Calculated properties

Task: estimate the MACE-MPA-0 (machine-learned potential) result for GdCo3Ni2 (Cmmm) (remark: not the ground state; doubtful: the cell and its end members may not have kept one structure).
Answer: energy of mixing from GdNi5 and GdCo5 in the P6/mmm structure 27.14 meV/atom